First-principles data

Q: What does PBEsol give for Sn substituting for C (site 6 of 8) in W3Si5C8 (Pm) (1 in 16)?
A: The electronic density of states near the Fermi level (within about 0.4 eV) is 0.347 states/eV per atom.

Task: estimate the r2SCAN result for the (100) tetragonal BaAgGa3 surface (I4mm, no. 107) (slab thickness = 6.7 Å).
Answer: average distance from each atom to its closest neighbor 2.775 Å, vertical distance between the film's topmost and bottommost nuclei 4.796 Å and smallest interatomic separation 2.535 Å

Task: estimate the SCAN+rVV10 result for a neutral hafnium vacancy defect in cubic NaAu3HfTe4 (P-43m, no. 215) (relative to the pure elements, supercell of 36 atoms) (remark: doubtful: it includes the strain energy of another functional's geometry).
Answer: E_form 4.32 eV

Q: What does r2SCAN give for monoclinic CaAuMgZnGa (C2, no. 5)?
A: The crystal density is 6.413 g/cm³, the average distance from each atom to its closest neighbor is 2.717 Å, the average bond length from Zn to its 8 closest atoms is 2.819 Å and the average bond length from Mg to its 8 closest atoms is 2.820 Å.

Task: estimate the PBEsol result for a neutral zirconium vacancy defect in trigonal Zr3Ni4Si2 (P31m, no. 157) (relative to the pure elements, supercell of 27 atoms).
Answer: E_form 3.80 eV

Task: estimate the PBE0 result for orthorhombic Cu2CdSiS4 (Pmn21, no. 31).
Answer: theoretical widest gap in the density of states around EF 3.035 eV and theoretical energy gap between occupied and unoccupied states 3.035 eV
In the lab, Cu2CdSiS4 (Pmn21) shows a band gap of 2.45 eV (wurtz-stannite, 300 K, indirect).

Q: What does PET-OMAD-S (machine-learned potential) give for tetragonal ScBiSe (P4/nmm, no. 129)?
A: The average volume per atom is 24.5 Å³/atom.

Task: estimate the vdW-DF2 result for a neutral niobium vacancy defect in monoclinic KAl2NbO6 (C2/c, no. 15) (40 atoms per supercell).
Answer: M_tot per cell 5 μ_B and maximum site-projected spin moment 1.008 μ_B

Q: What does HSE06 give for rhombohedral V6Au (R-3, no. 148)?
A: The theoretical bandgap energy is 0.00 eV.

Task: estimate the LDA result for the (010) orthorhombic KLi2As surface (Pmmn, no. 59) (slab thickness = 9.9 Å).
Answer: theoretical minimum vertical band gap 0.881 eV

Task: estimate the PBEsol+SOC result for the (001) surface of Pd2Ni (I4/mmm) (16.3 Å film).
Answer: surface energy per unit area 1.81 J/m2

Task: estimate the AM05 result for the (110) surface of CoPt5Ni4 (P4/mmm) (7.6 Å film).
Answer: electronic density of states near the Fermi level (within about 0.2 eV) 1.535 states/eV per atom, spin polarisation in the vicinity of the Fermi level -49.69 % and maximum site-projected spin moment 2.001 μ_B

Task: estimate the PBEsol result for orthorhombic CsRbAgP (Ama2, no. 40) (remark: doubtful).
Answer: static relative permittivity 12.7

Q: What does HSE06 give for an oxygen-on-fluorine substitution in fluorite calcium fluoride (3.12% O-doped)?
A: The M_tot per cell is 1 μ_B and the maximum site-projected spin moment is 0.748 μ_B.

Task: estimate the SevenNet-0+D3(BJ) (machine-learned potential) result for an indium-on-niobium substitution in tetragonal niobium arsenide (I41md, no. 109) (1 out of 18).
Answer: substitutional energy 2.60 eV

Q: What does HSE06 give for a neutral scandium antisite on the ruthenium site in hexagonal Sc3Ru3Ge2Si (P-62m, no. 189) (27 atoms per supercell)?
A: The electronic density of states near the Fermi level (within about 0.4 eV) is 0.269 states/eV per atom.